## SiGe (F-43m) with Mn on 1.56% of the Si sites (3.7×10²⁰ cm⁻³), ordered alloy, periodic array of neutral dopants, at the undoped r2SCAN lattice, no spin-orbit coupling
r2SCAN meta-GGA results
remark: not checked against measurements; its carriers are neither clearly free nor bound; the valence band edge is ill-defined
doping-induced shift of the lowest level of the split valence band edge (majority spin): -0.189 eV
spectral wt. (lowest VB-edge sublevel, maj. spin): 63 %
ΔE on doping, 2nd-lowest split VBM level (majority spin): 0.511 eV
host VBM character of the second-lowest VBM-derived majority-spin level: 35 %

## Zn2SnO4 (P4122) with In on 3.12% of the Zn sites (7.7×10²⁰ cm⁻³), periodic array of neutral dopants, site beside 6 O, at the undoped r2SCAN lattice, site symmetry 2, no spin-orbit coupling
r2SCAN meta-GGA results
remark: not checked against measurements; another form is close in energy, and other methods may prefer it
E_v(doped) − E_v(undoped) for the lowest sublevel of the split edge: -0.223 eV
spectral weight w of the lowest-lying state split from the VB edge: 8 %
valence band edge shift due to doping (second split component from the bottom): -0.006 eV
spectral weight of the second-lowest sublevel of the split valence band edge: 88 %

## Ce-substituted α-Ga2O3 (R-3c) ([Ce] = 2.6×10²¹ cm⁻³, 6.25% of Ga sites), periodic array of neutral dopants, at the undoped r2SCAN lattice, no spin-orbit coupling
HSE06 on r²SCAN geometries results
remark: not checked against measurements; the valence band edge is ill-defined
energy of the lowest minority-spin VBM-derived level relative to the undoped VBM: -0.092 eV
share of the valence-band-edge spectral weight in its lowest-energy split component (minority spin): 40 %
ΔE on doping, 2nd-lowest split VBM level (minority spin): -0.004 eV
minority-spin spectral weight carried by the second-lowest level arising from the splitting of the valence band maximum (VBM): 39 %